r2SCAN+D3(BJ) gives ordered In0.6Ga0.4As [C2] a calculated lowest direct band-gap energy E_dir of 0.450 eV.
optB88-vdW gives a neutral germanium vacancy (V_Ge) (next to 4 Sn) in ordered Sn0.5Ge0.25Si0.25 [Cm] (24-atom cell, from the pure elements) (remark: doubtful: it includes the strain energy of another functional's geometry) a defect formation energy of 0.99 eV.
r2SCAN gives ThAu2Si2 [I4/mmm] a cell volume per atom of 19.2 Å3/atom.
r2SCAN gives the (001) surface plane of Ca2RhN2 [I4/mmm] (12.2 Å film) an average nearest-neighbor distance of 2.107 Å, a vertical distance between the film's topmost and bottommost nuclei of 9.863 Å and a minimum nearest-neighbour distance of 1.853 Å.
r2SCAN predicts that hafnium-site rhodium (Rh_Hf) in tetragonal perovskite strontium hafnate (1 in 6) has a M_tot per cell of 1.002 Bohr magnetons and a maximum local spin moment of 0.615 Bohr magnetons.
vdW-DF-C09 gives Ag substituting for Pt in Ti2RhPtCu2Al2 [P-4m2] (1 in 4) a density of states within about 0.4 eV of the Fermi energy of 0.535 states/eV per atom.
PBEsol predicts that the (10-10) surface plane of AlTiSiN [P6_3mc] (12.3 Å film) (remark: doubtful: the cells may differ in a second way, such as a distortion that only some of them made, so their differences needn't come from the stated change) has a density of states within about 0.2 eV of the Fermi energy of 0.496 states/eV per atom.
BLYP predicts that In substituting for Sn in SnGe5 [Cm] (1 in 6) (remark: doubtful: it includes the strain energy of another functional's geometry) has a substitution energy E_sub of 0.17 eV.